1. ZrSnSe4 [Cmc21]: r2SCAN+D3(BJ) E_form -1.0 eV atom⁻¹